- glassy Ta2O5-La2O3 (molar ratio 62:38): DFT-r2SCAN (remark: a learned potential made the glass) static relative permittivity 22.3